First-principles data

amorphous InGaZnO4, Zn atom (bonded to 4 O; 3.62 Å from the defect) at an O vacancy (charge 0; the missing O was bonded to 2 Ga and 2 Zn; nearest metals Ga at 1.4 Å, Zn at 1.6 Å, Zn at 2.3 Å, Ga at 2.4 Å and Zn at 3.5 Å)
functional: LAK on r2SCAN geometries
remark: such values missed their lab check; a learned potential made the glass
zinc-67 quadrupolar coupling C_Q: 17.1 MHz